With r2SCAN on a learned potential's paths, we obtain for Cd migration by the interstitial mechanism in chalcopyrite CdGeP2 [I-42d] (charge: 2, path: the easiest that leads in all three directions) a migration barrier in all three directions of 0.29 eV.
With HSE06, we obtain for the Y(Hf)-Al(Hf) complex in monoclinic HfO2 [P21/c, #14] (remark: shallow levels aren't counted) a lowest stable charge of -2 e.
With r2SCAN, we obtain for the (20-1) facet of Cr3MnZr2 [C2/m, #12] (terminated by half a layer of Cr, with Zr beneath) an outer atoms move out from slab middle (Cr) of -0.05 Å.
With r2SCAN with HSE06 band edges, we obtain for the Mg(Zn) defect in Cd2MgO4Zn [Imma, #74] (in the growth that favours it most) (remark: Its formation energy is below zero at every Fermi level, so either the crystal takes up this defect in bulk, or a competing phase that would limit it isn't listed) a formation energy with Fermi level at valence band top (charge +2) of 0.71 eV and a formation energy with Fermi level at valence band top (charge 0) of -0.22 eV.
Calculations on the (111) surface of ZrMnRh2 [P4/mmm] (ending in ZrMnRh2 over ZrMnRh2) with r2SCAN yield an outer atoms move out from slab middle (Zr) of 0.01 Å, an outer atoms move out from slab middle (Mn) of 0.02 Å and an outer atoms move out from slab middle (Rh) of -0.15 Å.
Calculations on the (100) facet of beta-MnSe (terminated by half a layer of Mn, with Se beneath) with r2SCAN yield an outer atoms move out from slab middle (Mn) of -2.53 Å.
Calculations on the Mg(Ga) defect in Ga2GeNa2O6 [C2/m, #12] with r2SCAN with HSE06 band edges (remark: further charges may be stable) yield a zero phonon line (electron capture at charge 0) of 3.59 eV, a relaxation energy (electron capture at charge 0) of 1.34 eV, a mean phonon energy (electron capture at charge 0) of 60 meV, a lower bound on the Huang Rhys factor (electron capture at charge 0) of 22.1, a classical barrier to nonradiative capture (electron capture at charge 0) of 0.95 eV and an emission peak if radiative (electron capture at charge 0) of 2.25 eV.
With PBE0, we obtain for the V(Hf)-Ta(Hf) complex in ordered Hf0.5Zr0.5O2 [Pc, #7] (an ordered alloy) (remark: Ta_Hf–v_Hf(-5) may not be converged; v_Hf can rearrange into a lower defect) a binding energy (positive if they attract) (Ta_Hf(-1) + v_Hf(-4) → Ta_Hf–v_Hf(-5)) of -0.18 eV.